Simulation summary

DFT (r2SCAN) run on tetragonal ScZn₂Ge (space group P4/mmm, tetragonal) finished: mean atoms-in-molecules (AIM) basin volume for Sc = 11.0 Å3, mean atoms-in-molecules (AIM) basin volume for Zn = 16.3 Å3, mean atoms-in-molecules (AIM) basin volume for Ge = 21.7 Å3
DFT (r2SCAN) run on monoclinic Sr₃Pd₇Sb₂ (space group P2/m, monoclinic) finished: mean atoms-in-molecules (AIM) basin volume for Sr = 19.0 Å3, mean atoms-in-molecules (AIM) basin volume for Pd = 23.8 Å3, mean atoms-in-molecules (AIM) basin volume for Sb = 23.9 Å3
r2SCAN+rVV10 run on rhombohedral Tl₃Bi₃PuS₈ (space group R-3m, rhombohedral) finished: mean atoms-in-molecules (AIM) basin volume for Tl = 30.4 Å3, mean atoms-in-molecules (AIM) basin volume for Bi = 22.1 Å3, mean atoms-in-molecules (AIM) basin volume for Pu = 18.9 Å3, mean atoms-in-molecules (AIM) basin volume for S = 29.5 Å3
r2SCAN+rVV10 run on monoclinic ordered LaSb₀.₂₅As₀.₅P₀.₂₅ (space group P2/m, monoclinic) finished: mean atoms-in-molecules (AIM) basin volume for La = 23.3 Å3, mean atoms-in-molecules (AIM) basin volume for Sb = 41.5 Å3, mean atoms-in-molecules (AIM) basin volume for As = 36.3 Å3, mean atoms-in-molecules (AIM) basin volume for P = 35.4 Å3
DFT (r2SCAN) run on tetragonal Hf₅Rh₄Pd (space group P4/mmm, tetragonal) finished: mean atoms-in-molecules (AIM) basin volume for Hf = 13.5 Å3, mean atoms-in-molecules (AIM) basin volume for Rh = 21.2 Å3, mean atoms-in-molecules (AIM) basin volume for Pd = 21.7 Å3
DFT (r2SCAN) run on orthorhombic Ca₄Al₃Ge (space group Pmm2, orthorhombic) finished: mean atoms-in-molecules (AIM) basin volume for Ca = 16.4 Å3, mean atoms-in-molecules (AIM) basin volume for Al = 37.0 Å3, mean atoms-in-molecules (AIM) basin volume for Ge = 42.9 Å3
DFT (r2SCAN) run on Ca4CuGa (space group I422) finished: mean atoms-in-molecules (AIM) basin volume for Ca = 19.3 Å3, mean atoms-in-molecules (AIM) basin volume for Cu = 48.4 Å3, mean atoms-in-molecules (AIM) basin volume for Ga = 53.1 Å3
r2SCAN+rVV10 run on triclinic CoS₆F₂ (space group P-1, triclinic) finished: mean atoms-in-molecules (AIM) basin volume for Co = 11.5 Å3, mean atoms-in-molecules (AIM) basin volume for S = 20.3 Å3, mean atoms-in-molecules (AIM) basin volume for F = 14.0 Å3
DFT (r2SCAN) run on orthorhombic Li₂PbTeO₆ (space group Pnn2, orthorhombic) finished: mean atoms-in-molecules (AIM) basin volume for Li = 3.2 Å3, mean atoms-in-molecules (AIM) basin volume for Pb = 13.8 Å3, mean atoms-in-molecules (AIM) basin volume for Te = 8.6 Å3, mean atoms-in-molecules (AIM) basin volume for O = 14.5 Å3
DFT (r2SCAN) run on La2PdAu3Sn4 (space group P-4m2) finished: mean atoms-in-molecules (AIM) basin volume for La = 24.3 Å3, mean atoms-in-molecules (AIM) basin volume for Pd = 22.1 Å3, mean atoms-in-molecules (AIM) basin volume for Au = 26.5 Å3, mean atoms-in-molecules (AIM) basin volume for Sn = 22.6 Å3
DFT (r2SCAN) run on Rb2Ni2CoS4 (space group Fmmm) finished: mean atoms-in-molecules (AIM) basin volume for Rb = 27.2 Å3, mean atoms-in-molecules (AIM) basin volume for Ni = 13.8 Å3, mean atoms-in-molecules (AIM) basin volume for Co = 13.6 Å3, mean atoms-in-molecules (AIM) basin volume for S = 26.4 Å3
DFT (r2SCAN) run on hexagonal Mg₂TiZn₆ (space group P6/mmm, hexagonal) finished: mean atoms-in-molecules (AIM) basin volume for Mg = 6.1 Å3, mean atoms-in-molecules (AIM) basin volume for Ti = 12.2 Å3, mean atoms-in-molecules (AIM) basin volume for Zn = 19.7 Å3
r2SCAN+U run on monoclinic TiO (space group Cm, monoclinic) finished: mean atoms-in-molecules (AIM) basin volume for Ti = 10.1 Å3, mean atoms-in-molecules (AIM) basin volume for O = 11.9 Å3
DFT (r2SCAN) run on Sr2ZnAl2 (space group Immm) finished: mean atoms-in-molecules (AIM) basin volume for Sr = 22.3 Å3, mean atoms-in-molecules (AIM) basin volume for Zn = 31.7 Å3, mean atoms-in-molecules (AIM) basin volume for Al = 29.4 Å3
r2SCAN+rVV10 run on monoclinic Bi₄MnSe₇ (space group C2/m, monoclinic) finished: mean atoms-in-molecules (AIM) basin volume for Bi = 24.1 Å3, mean atoms-in-molecules (AIM) basin volume for Mn = 13.0 Å3, mean atoms-in-molecules (AIM) basin volume for Se = 31.4 Å3
r2SCAN+rVV10 run on monoclinic Cs₂RbK₃I₆ (space group C2/m, monoclinic) finished: mean atoms-in-molecules (AIM) basin volume for Cs = 41.2 Å3, mean atoms-in-molecules (AIM) basin volume for Rb = 31.5 Å3, mean atoms-in-molecules (AIM) basin volume for K = 23.5 Å3, mean atoms-in-molecules (AIM) basin volume for I = 63.8 Å3
r2SCAN+rVV10 run on cubic Cs₂NaAsCl₆ (space group Fm-3m, cubic) finished: mean atoms-in-molecules (AIM) basin volume for Cs = 36.8 Å3, mean atoms-in-molecules (AIM) basin volume for Na = 8.7 Å3, mean atoms-in-molecules (AIM) basin volume for As = 13.6 Å3, mean atoms-in-molecules (AIM) basin volume for Cl = 31.2 Å3
r2SCAN+rVV10 run on orthorhombic BiSc₄Te₃ (space group Cmmm, orthorhombic) finished: mean atoms-in-molecules (AIM) basin volume for Bi = 39.6 Å3, mean atoms-in-molecules (AIM) basin volume for Sc = 12.6 Å3, mean atoms-in-molecules (AIM) basin volume for Te = 38.1 Å3
DFT (r2SCAN) run on Sc3MgHf (space group P21/m) finished: mean atoms-in-molecules (AIM) basin volume for Sc = 20.0 Å3, mean atoms-in-molecules (AIM) basin volume for Mg = 13.7 Å3, mean atoms-in-molecules (AIM) basin volume for Hf = 44.8 Å3
DFT (r2SCAN) run on tetragonal NiPdAu (space group P4/nmm, tetragonal) finished: mean atoms-in-molecules (AIM) basin volume for Ni = 10.8 Å3, mean atoms-in-molecules (AIM) basin volume for Pd = 15.2 Å3, mean atoms-in-molecules (AIM) basin volume for Au = 17.2 Å3
r2SCAN+rVV10 run on monoclinic TlBiSiS₄ (space group P2₁/c, monoclinic) finished: mean atoms-in-molecules (AIM) basin volume for Tl = 30.3 Å3, mean atoms-in-molecules (AIM) basin volume for Bi = 21.7 Å3, mean atoms-in-molecules (AIM) basin volume for Si = 5.5 Å3, mean atoms-in-molecules (AIM) basin volume for S = 29.6 Å3
DFT (r2SCAN) run on orthorhombic BaZnZr₂N₄ (space group Cmcm, orthorhombic) finished: mean atoms-in-molecules (AIM) basin volume for Ba = 21.5 Å3, mean atoms-in-molecules (AIM) basin volume for Zn = 9.4 Å3, mean atoms-in-molecules (AIM) basin volume for Zr = 11.3 Å3, mean atoms-in-molecules (AIM) basin volume for N = 14.4 Å3
DFT (r2SCAN) run on tetragonal RuPtAl₂ (space group P4/mmm, tetragonal) finished: mean atoms-in-molecules (AIM) basin volume for Ru = 21.4 Å3, mean atoms-in-molecules (AIM) basin volume for Pt = 23.5 Å3, mean atoms-in-molecules (AIM) basin volume for Al = 4.7 Å3
DFT (r2SCAN) run on rhombohedral Au₃Zn₄ (space group R-3m, rhombohedral) finished: mean atoms-in-molecules (AIM) basin volume for Au = 21.5 Å3, mean atoms-in-molecules (AIM) basin volume for Zn = 13.1 Å3
r2SCAN+rVV10 run on triclinic C₁₄H₁₅BrINO₂ (space group P-1, triclinic) finished: mean atoms-in-molecules (AIM) basin volume for C = 9.1 Å3, mean atoms-in-molecules (AIM) basin volume for H = 6.1 Å3, mean atoms-in-molecules (AIM) basin volume for O = 15.5 Å3, mean atoms-in-molecules (AIM) basin volume for N = 13.5 Å3, mean atoms-in-molecules (AIM) basin volume for I = 38.9 Å3, mean atoms-in-molecules (AIM) basin volume for Br = 37.1 Å3
DFT (r2SCAN) run on orthorhombic Ba₅Sr₁₂Ca (space group Cmmm, orthorhombic) finished: mean atoms-in-molecules (AIM) basin volume for Ba = 54.1 Å3, mean atoms-in-molecules (AIM) basin volume for Sr = 59.0 Å3, mean atoms-in-molecules (AIM) basin volume for Ca = 74.5 Å3
DFT (r2SCAN) run on hexagonal MnMoN₂ (space group P6₃/mmc, hexagonal) finished: mean atoms-in-molecules (AIM) basin volume for Mn = 8.7 Å3, mean atoms-in-molecules (AIM) basin volume for Mo = 10.7 Å3, mean atoms-in-molecules (AIM) basin volume for N = 10.2 Å3
r2SCAN+rVV10 run on orthorhombic LaCeSe₃ (space group Pnma, orthorhombic) finished: mean atoms-in-molecules (AIM) basin volume for La = 21.5 Å3, mean atoms-in-molecules (AIM) basin volume for Ce = 21.0 Å3, mean atoms-in-molecules (AIM) basin volume for Se = 31.7 Å3
DFT (r2SCAN) run on triclinic LiAgS₄O₁₄ (space group P-1, triclinic) finished: mean atoms-in-molecules (AIM) basin volume for Li = 3.2 Å3, mean atoms-in-molecules (AIM) basin volume for Ag = 17.1 Å3, mean atoms-in-molecules (AIM) basin volume for S = 3.9 Å3, mean atoms-in-molecules (AIM) basin volume for O = 16.4 Å3
DFT (r2SCAN) run on La6FeIn2 (space group P-62m) finished: mean atoms-in-molecules (AIM) basin volume for La = 29.2 Å3, mean atoms-in-molecules (AIM) basin volume for Fe = 30.5 Å3, mean atoms-in-molecules (AIM) basin volume for In = 41.2 Å3
DFT (r2SCAN) run on tetragonal MgGa₅Al (space group P4/mmm, tetragonal) finished: mean atoms-in-molecules (AIM) basin volume for Mg = 6.2 Å3, mean atoms-in-molecules (AIM) basin volume for Ga = 21.9 Å3, mean atoms-in-molecules (AIM) basin volume for Al = 12.6 Å3
DFT (r2SCAN) run on NaLi2YSb2 (space group P-3m1) finished: mean atoms-in-molecules (AIM) basin volume for Na = 9.3 Å3, mean atoms-in-molecules (AIM) basin volume for Li = 3.9 Å3, mean atoms-in-molecules (AIM) basin volume for Y = 17.8 Å3, mean atoms-in-molecules (AIM) basin volume for Sb = 51.0 Å3